Calculated properties

Calculations on tetragonal NbCoGa5 (P4/mmm) with r²SCAN yield a K_0 of 134 GPa.

With r²SCAN, we obtain for tetragonal Ba2MgNb4O9 (P4/mmm) a shear modulus of 76 GPa and an E of 191 GPa.